Simulation summary

r2SCAN+SOC gives LaCuAl2Ga in I4mm (-3% biaxial strain in the (001) plane) a density of states within about 0.2 eV of the Fermi level of 0.254 states/eV per atom, an energy relative to the unstrained cell of 14.43 meV/atom and a mean in-plane stress, positive in tension of -4.103 GPa.